Calculated properties

hybrid DFT (HSE06) gives As substituting for Sn in YNiSn (P31m) (1 in 9) a substitutional energy of -0.36 eV.
DFT (r2SCAN) predicts that a substitutional arsenic impurity at the selenium site (As_Se) (next to 1 Cd, 1 Mg and 2 Zn) in Zn2CdMgSe4 (Cm) (1 in every 16 substituted) has a substitutional energy of 2.51 eV.
DFT (PBEsol) predicts that a substitutional tungsten impurity at the molybdenum site (W_Mo) in Pt2MoSi3 (Pmc2_1) (1 in every 4 substituted) has a substitutional energy of 0.53 eV.
DFT (LDA) gives a substitutional boron impurity at the gallium site (B_Ga) in zinc blende GaN (F-43m) (1 in every 16 substituted) (remark: doubtful: it includes the strain energy of another functional's geometry) a substitutional energy of 0.05 eV.